r2SCAN-D4//ωB97X-D3(BJ) run on gaseous AlEt2Cl, name: chlorodiethylaluminium (remark: not checked against measurements) finished: electron affinity (adiabatic) = 0.55 eV, vertical detachment energy of the anion = 1.43 eV
B2GP-PLYP-D3(BJ)//ωB97X-D3(BJ) run on gaseous TeO, name: tellurium monoxide finished: electron affinity (adiabatic) = 1.52 eV